Calculated properties

When the gas-phase dissociative electron attachment e⁻ + Ru(allyl)I(CO)2 → Ru(allyl)(CO)2⁻ + I is calculated with B2GP-PLYP-D3(BJ)//ωB97X-D3(BJ) (remark: not checked against measurements), the thermochemical threshold energy at 0 K is 0.10 eV.
We ran r²SCAN-D4//ωB97X-D3(BJ) on the gas-phase dissociative electron attachment e⁻ + Rh(CO)(PF3) → Rh(CO)⁻ + PF3 (remark: not checked against measurements) and found that its thermochemical threshold energy at 0 K is 0.42 eV.
We ran ωB97M-V//ωB97X-D3(BJ) on gas-phase negative ion formation via e⁻ + WOCl₄(C₂H₄) → WOCl₃(C₂H₄)⁻ + Cl (remark: not checked against measurements) and found that its thermochemical threshold energy at 0 K is -0.74 eV.
We ran PBE0-D3(BJ)//ωB97X-D3(BJ) on the gas-phase dissociative electron attachment e⁻ + B(vinyl) → B⁻ + C2H3 (remark: not checked against measurements) and found that its thermochemical threshold energy at 0 K is 3.75 eV.
When the gas-phase dissociative ionization e⁻ + InMe3(NHMe2) → InMe2(NHMe2) + CH3⁺ + 2 e⁻ is calculated with PBE0-D3(BJ)//ωB97X-D3(BJ) (remark: not checked against measurements), the thermochemical threshold energy at 0 K is 12.73 eV.
We ran r²SCAN-D4//ωB97X-D3(BJ) on the gas-phase dissociative electron attachment e⁻ + Sn(dmamp) → Sn + dmamp⁻ (dmamp: 1-dimethylamino-2-methyl-2-propoxo) (remark: not checked against measurements; an atom's spin-orbit lowering may be too small) and found that its thermochemical threshold energy at 0 K is 1.82 eV.
We ran CCSD(T)//ωB97X-D3(BJ) on the gas-phase dissociative ionization e⁻ + SbH2(NHMe) → SbH2⁺ + NHMe + 2 e⁻ (remark: not checked against measurements) and found that its thermochemical threshold energy at 0 K is 10.92 eV.
We ran CCSD(T)//ωB97X-D3(BJ) on the gas-phase dissociative ionization e⁻ + Co(NMe2) → Co⁺ + NMe2 + 2 e⁻ (remark: not checked against measurements; a ground state's spin is unsure) and found that its thermochemical threshold energy at 0 K is 10.02 eV.
We ran CCSD(T)//ωB97X-D3(BJ) on the gas-phase dissociative electron attachment e⁻ + GaMe → Ga⁻ + CH3 (remark: not checked against measurements; an atom's spin-orbit lowering may be too small) and found that its thermochemical threshold energy at 0 K is 2.41 eV.
We ran ωB97M-V//ωB97X-D3(BJ) on the gas-phase EI fragmentation pathway SiCl₃(OCH₂CF₃) + e⁻ → [SiCl₃]⁺ + OCH₂CF₃ + 2e⁻ (remark: not checked against measurements) and found that its thermochemical threshold energy at 0 K is 12.79 eV.
We ran PBE0-D3(BJ)//ωB97X-D3(BJ) on the gas-phase dissociative electron attachment e⁻ + SnH3(tBu) → SnH3 + tBu⁻ (remark: not checked against measurements) and found that its thermochemical threshold energy at 0 K is 2.58 eV.
We ran CCSD(T)//ωB97X-D3(BJ) on the CCl₂I + I⁻ channel of DEA to gaseous CCl₂I₂ (remark: not checked against measurements) and found that its thermochemical threshold energy at 0 K is -1.33 eV.